We ran r²SCAN on YCoAl [Pnma] and found that its formation enthalpy is -0.35 eV per atom.

When TlTiS4 [P21/c] is calculated with DD-RSH-CAM with spin-orbit coupling, the theoretical electronic band gap is 1.87 eV.

When ZrTc2 [Fd-3m] is calculated with r²SCAN, the formation enthalpy is -0.33 eV per atom.

When Cu2ZrI6 [Pc] is calculated with r2SCAN+D4, the atomic volume is 36.1 Å^3/atom.

We ran r²SCAN on the La4Cu2Te3(20-3) surface [C2/m] and found that its specific surface energy is 0.70 J m-2.

When RbBe2I5 [P31m] is calculated with HSE06, the theoretical electronic band gap is 4.56 eV.

We ran r2SCAN+U+rVV10 on the NaNi2CoO6(001) surface [C2/m] (spin polarization neglected) and found that its specific surface energy is 0.59 J m-2.

When LaBiSbI3 [P3] is calculated with r2SCAN+rVV10, the calculated density is 5.00 g/cm3, the decomposition energy ΔEd (compound minus competing phases) is 110 meV per atom and the energy of cohesion is 3.40 eV per atom.

When CrB2O6 [Pnma] is calculated with r²SCAN, the magnetization M is 0.00 μ_B/atom.

We ran HSE06 on Ca11Pd2Ge17O48 [P1] and found that its formation enthalpy is -2.09 eV per atom.

We ran r2SCAN+rVV10 on nitratine (NaNO3) and found that its calculated density is 2.38 g/cm3, its decomposition energy ΔEd (compound minus competing phases) is -255 meV per atom and its energy of cohesion is 3.95 eV per atom. Experimentally, it has a density of 2.3 g/cm³ (particle specific gravity) and a cohesive energy of 1795.4 kJ/mol, or 3.7216 eV per atom (enthalpy of atomisation at 298 K).

When Cr2VBO6 [Pnma] is calculated with r²SCAN, the atomic volume is 9.3 Å^3/atom.